{"compound": "the gas-phase reaction GeH4 + H2O → GeH3(OH) + H2", "method": "transition-state theory on PBE0-D3(BJ)", "remark": "not checked against measurements; the barrier from the reactants' complex may be much higher", "common logarithm of the pseudo-unimolecular rate constant in s⁻¹ at 200 °C with the co-reactant at 100 Pa": -16.6, "common logarithm of the pseudo-unimolecular rate constant in s⁻¹ at 300 °C with the co-reactant at 100 Pa": -13.0, "common logarithm of the pseudo-unimolecular rate constant in s⁻¹ at 400 °C with the co-reactant at 100 Pa": -10.4}